Calculated properties

## Pb2SSe [P4/mmm]
r²SCAN results
lattice constant a: 4.300 Å
lattice constant c: 6.078 Å
density: 7.763 g/cm³
mean distance to the nearest neighbour: 3.039 Å

## MgO₄Zn₃ [Amm2, #38], +1% uniaxial strain along [100]
GGA-PBEsol results
lattice constant a: 3.296 Å
lattice constant b: 7.759 Å
lattice constant c: 7.754 Å
density: 4.763 g/cm³
mean distance to the nearest neighbour: 1.947 Å
shortest distance from Zn to its first shell of neighbours: 1.942 Å